O on N's site in free-standing monolayer ZrNCl (β); HSE06 hybrid DFT; stable charge state at midgap Fermi level 1 e; highest thermodynamically stable charge state 1 e; smallest stable q (signed) 0.00 e
Sn on Se's site in free-standing monolayer 2H-WSe2; rev-vdW-DF2; stable charge state at midgap Fermi level 0.00 e
O interstitial inside the layer of free-standing monolayer 2H-MoTe2; dielectric-dependent range-separated hybrid r²SCAN (remark: a charge is only barely stable); stable charge state at midgap Fermi level 0.00 e; highest thermodynamically stable charge state 1 e; smallest stable q (signed) -1 e
Cl-for-P substitution in suspended monolayer black phosphorus; r²SCAN+rVV10; stable charge state at midgap Fermi level 0.00 e
freestanding monolayer h-BN with Pd substituted at the N site; r²SCAN+rVV10; stable charge state at midgap Fermi level 0.00 e
a vacancy of S in free-standing monolayer GaS; r²SCAN+rVV10; stable charge state at midgap Fermi level 0.00 e
CH occupying one tellurium site in suspended monolayer GaTe; r²SCAN+rVV10; stable charge state at midgap Fermi level -1 e
Ni_ad on free-standing ML 2H-WS2; r²SCAN+rVV10; stable charge state at midgap Fermi level 0.00 e